First-principles data

With DFT (r2SCAN), we obtain for the (10-10) CdCo<sub>2</sub>F<sub>6</sub> surface (P-31m) (4.5 Å film) a magnetic moment of 0.67 μB/atom.
With DFT (r2SCAN), we obtain for the (010) Ru<sub>2</sub>Co<sub>3</sub>Ni<sub>2</sub> surface (Cm) (5.3 Å film) a magnetic moment of 1.58 μB/atom.